{"formula": "amorphous Al₂O₃ with 7.2×10¹⁴ OH/cm²", "case": "full inhibitor layer of hexanethiol (bound by HexSH + OH* → C6H13S* + H2O), 1.11 nm² slab cell, inhibitor loading 4.5 molecules/nm²", "xc": "r²SCAN+rVV10", "remark": "one patch of a glass that a learned potential made; the slab has a lower form", "mean length of the S-Al bonds to the surface [Å]": 2.32, "mean Bader charge of a molecule's largest adsorbed fragment [e]": -0.78, "change in the cell's dipole moment from the uninhibited surface (positive if its positive end points outward) [e Å]": -0.06}